sulvanite-type copper tantalum telluride by hybrid DFT (HSE06) → calculated minimum vertical gap between the valence and conduction bands 2.28 eV
Ta2V4O9 [No. 165] by r2SCAN+U → calculated minimum vertical gap between the valence and conduction bands 1.68 eV
AlSbO4 [Pbcn] by hybrid DFT (HSE06) → calculated minimum vertical gap between the valence and conduction bands 3.34 eV
CaGa2Ge2As2 [R-3m] by r2SCAN+rVV10 → calculated minimum vertical gap between the valence and conduction bands 0.30 eV
TlYHgTe3 [No. 63] by hybrid DFT (HSE06) → calculated minimum vertical gap between the valence and conduction bands 1.81 eV, calculated band-gap energy (incl. SOC) 1.31 eV
zinc metatitanate [No. 1] by r2SCANh → calculated minimum vertical gap between the valence and conduction bands 3.95 eV, calculated density 5.24 g/cc; vs experiment: ZnTiO3 (R-3): band gap 3.06 eV, density 5.12 g/cm³ (298 K)
Pt7I8Br6 [No. 1] by hybrid DFT (HSE06) → calculated minimum vertical gap between the valence and conduction bands 0.40 eV
B4O3N2 [C2/c] by hybrid DFT (HSE06) → calculated minimum vertical gap between the valence and conduction bands 6.24 eV
CaSc2Hf3Co4Bi4Te2 [No. 156] by hybrid DFT (HSE06) → calculated minimum vertical gap between the valence and conduction bands 0.65 eV
InSbSe [No. 6] by r2SCAN+rVV10 → calculated minimum vertical gap between the valence and conduction bands 1.37 eV
Si10C9 [C222] by hybrid DFT (HSE06) → calculated minimum vertical gap between the valence and conduction bands 2.43 eV
AgI [Fm-3m] by hybrid DFT (HSE06) → calculated minimum vertical gap between the valence and conduction bands 3.38 eV, calculated band-gap energy (incl. SOC) 1.57 eV, calculated density 6.68 g/cc, energy relative to the most stable decomposition products 90 meV per atom; vs experiment: AgI (phase not stated): density 5.68 g/cm³ (298 K); AgI (wurtzite, P63mc): band gap 2.8 eV (300 K)
boron monosulfide [No. 12] by hybrid DFT (HSE06) → calculated minimum vertical gap between the valence and conduction bands 3.02 eV
CeHf2O6 [No. 162] by DFT (r2SCAN) → calculated minimum vertical gap between the valence and conduction bands 1.88 eV, calculated band-gap energy (incl. SOC) 1.78 eV
BiSbSe3 [No. 62] by HSE06+D3 → calculated minimum vertical gap between the valence and conduction bands 1.27 eV, calculated density 7.25 g/cc, energy relative to the most stable decomposition products -2 meV per atom
BaCuScTeSe2 [No. 63] by hybrid DFT (HSE06) → calculated minimum vertical gap between the valence and conduction bands 1.26 eV, calculated band-gap energy (incl. SOC) 0.94 eV
BeCo2O4 [No. 227] by HSEsol → calculated minimum vertical gap between the valence and conduction bands 4.01 eV, calculated density 5.80 g/cc, energy relative to the most stable decomposition products 4 meV per atom
barium orthotellurate [No. 14] by DFT (r2SCAN) → calculated minimum vertical gap between the valence and conduction bands 4.09 eV
ordered CdMn2Se0.75S2.25 [No. 115] by hybrid DFT (HSE06) → calculated minimum vertical gap between the valence and conduction bands 2.06 eV
Mg2ZnO3 [No. 71] by DFT (r2SCAN) → calculated minimum vertical gap between the valence and conduction bands 4.39 eV
wurtzite-derived Mg2SbN3 [Cmc21] by hybrid DFT (HSE06) → calculated minimum vertical gap between the valence and conduction bands 2.70 eV, calculated band-gap energy (incl. SOC) 2.70 eV
cristobalite-type boron phosphate [No. 82] by hybrid DFT (HSE06) → calculated minimum vertical gap between the valence and conduction bands 9.91 eV
Al2WN4 [No. 122] by hybrid DFT (HSE06) → calculated minimum vertical gap between the valence and conduction bands 3.43 eV
TlCuHfS3 [No. 63] by hybrid DFT (HSE06) → calculated minimum vertical gap between the valence and conduction bands 1.77 eV